{"formula": "TaLuN₂", "sg": "R3m, #160", "xc": "r2SCAN", "volume [Å3/atom]": 11.7}
{"formula": "A15 PtTi₃", "xc": "PBE", "E_form [eV/atom]": -0.65}
{"formula": "RbAcS2", "sg": "R-3m", "xc": "HSE06", "theoretical electronic band gap [eV]": 3.78}
{"formula": "HfYO₂N", "sg": "Cm, #8", "xc": "HSE06", "theoretical electronic band gap [eV]": 3.68}
{"formula": "Be₂NiCo", "sg": "P4/mmm, #123", "xc": "r2SCAN", "shear modulus [GPa]": 136, "Young modulus [GPa]": 335}
{"formula": "CsLuCdTe3", "sg": "Cmcm", "xc": "r2SCAN", "ρ_calc [g/cm3]": 5.91, "energy relative to competing phases [meV atom⁻¹]": -11, "cohesive energy of the solid [eV/atom]": 3.40, "measured": "density = 6.106 g/cm³ (orthorhombic, X-ray density)"}
{"formula": "Li3FeO4", "sg": "C2", "xc": "r²SCAN+U", "volume [Å3/atom]": 8.5}
{"formula": "Mn3VO6", "sg": "C2", "xc": "r²SCAN+U", "remark": "the magnetic order is undecided", "net magnetization [μ_B/atom]": 0.00}
{"formula": "CdHgO₂", "sg": "C2/m, #12", "xc": "r²SCAN+rVV10", "net magnetization [μ_B/atom]": 0.00}
{"formula": "InPaF6", "sg": "R-3", "xc": "r2SCAN", "theoretical electronic band gap [eV]": 2.23}
{"formula": "SnPtTe", "sg": "Pca2₁, #29", "xc": "r2SCAN", "shear modulus [GPa]": 60, "Young modulus [GPa]": 152}
{"formula": "CaNa₂Br₄", "sg": "Fd3̄m, #227", "xc": "PBE", "theoretical electronic band gap [eV]": 4.31}